Calculated properties

Task: estimate the HISS result for an N dangling bond (back-bonded to two Si) near the nitrided SiO2/Si(001) interface (1.9 Å into the amorphous SiO2 from interface 2, total charge 0, reaction: N-H + H′2 → N-H′ + HH′) (remark: one path at one site in one model; the same calculation in HSE06 missed its lab check).
Answer: relative energy of the initial configuration (zero: neutral passivated defect alone + gaseous H2) 0.05 eV, transition-state energy relative to the isolated neutral passivated site and gas-phase H2 3.86 eV and energy of the final state with respect to the neutral passivated site alone and a free H2 molecule 0.05 eV

Task: estimate the HSE06 result for a Si dangling bond (backed by two Ge and one Si) near the interface of HfO2/SiO2 on Si0.75Ge0.25(001) strained to Si (0.6 Å into the Si0.75Ge0.25 from interface 4, the lower (001) face of Si0.75Ge0.25 against SiO2, total charge 0, reaction: Si-H + H′2 → Si-H′ + HH′) (remark: one path at one site in one model; this method missed its lab check).
Answer: relative energy of the initial configuration (zero: neutral passivated defect alone + gaseous H2) 0.36 eV and energy of the final state with respect to the neutral passivated site alone and a free H2 molecule 0.36 eV

Q: What does RPBE give for a near-interface Al dangling bond back-bonded to three N for Si3N4 on polar Al0.25Ga0.75N faces (0.7 Å into the Al0.25Ga0.75N from interface 1, the metal face, (0001), of Al0.25Ga0.75N against Si3N4, total charge 0, reaction: Al-H + H′2 → Al-H′ + HH′) (remark: one path at one site in one model; not checked against measurements)?
A: The relative energy of the initial configuration (zero: neutral passivated defect alone + gaseous H2) is 1.18 eV and the energy of the final state with respect to the neutral passivated site alone and a free H2 molecule is 1.18 eV.

Task: estimate the r2SCAN+rVV10 result for the nitrogen dangling bond backed by one aluminum and two gallium atoms in the vicinity of the Al2O3/Al0.25Ga0.75N(0001) interface (1.1 Å into the Al0.25Ga0.75N from interface 2, the N face, (000-1), of Al0.25Ga0.75N against Al2O3, total charge 0, reaction: N-H + H′2 → N-H′ + HH′) (remark: one path at one site in one model; not checked against measurements).
Answer: relative energy of the initial configuration (zero: neutral passivated defect alone + gaseous H2) 1.32 eV, transition-state energy relative to the isolated neutral passivated site and gas-phase H2 3.91 eV and energy of the final state with respect to the neutral passivated site alone and a free H2 molecule 1.32 eV

Task: estimate the r2SCAN+rVV10 result for a Si dangling bond (backed by three N) near the interface of Si3N4 on the polar faces of GaN (1.0 Å into the amorphous Si3N4 from interface 2, the N face, (000-1), of GaN against Si3N4, total charge 0, reaction: Si-H + H′2 → Si-H′ + HH′) (remark: one path at one site in one model; not checked against measurements).
Answer: relative energy of the initial configuration (zero: neutral passivated defect alone + gaseous H2) 0.73 eV, transition-state energy relative to the isolated neutral passivated site and gas-phase H2 2.47 eV and energy of the final state with respect to the neutral passivated site alone and a free H2 molecule 0.01 eV

Q: What does HISS give for an N dangling bond (backed by two Si) near the interface of Si2N2O on Si(001) (4.7 Å into the amorphous Si2N2O from interface 2, total charge 0, reaction: N-H + H′2 → N-H′ + HH′) (remark: one path at one site in one model; not checked against measurements)?
A: The relative energy of the initial configuration (zero: neutral passivated defect alone + gaseous H2) is 0.81 eV, the transition-state energy relative to the isolated neutral passivated site and gas-phase H2 is 3.77 eV and the energy of the final state with respect to the neutral passivated site alone and a free H2 molecule is 0.81 eV.

Q: What does RPBE give for a three-Hf-backed O dangling-bond trap near the amorphous HfO2/single-layer MoS2 interface (1.8 Å into the amorphous HfO2 from interface 1, total charge 0, reaction: O-H + H′2 → O-H′ + HH′) (remark: one path at one site in one model; not checked against measurements)?
A: The relative energy of the initial configuration (zero: neutral passivated defect alone + gaseous H2) is 0.81 eV, the transition-state energy relative to the isolated neutral passivated site and gas-phase H2 is 1.82 eV and the energy of the final state with respect to the neutral passivated site alone and a free H2 molecule is 0.89 eV.

Task: estimate the HSE06 result for the •Si≡Si3 defect near the Al2O3/Si(001) interface (0.9 Å into the Si from interface 1, the upper (001) face of Si against Al2O3, total charge 0, reaction: Si-H + H′2 → Si-H′ + HH′) (remark: one path at one site in one model; this method missed its lab check).
Answer: relative energy of the initial configuration (zero: neutral passivated defect alone + gaseous H2) 0.38 eV and energy of the final state with respect to the neutral passivated site alone and a free H2 molecule 0.38 eV